cubic GeTi (space group F-43m) by PET-OMAD-S (machine-learned potential) (remark: without LO-TO splitting) -> highest-frequency Γ mode without LO–TO splitting 258 cm^-1
HfSi3C2Ge2 (space group P3m1) by GFN1-xTB (tight binding) -> volume 16.6 Å³ per atom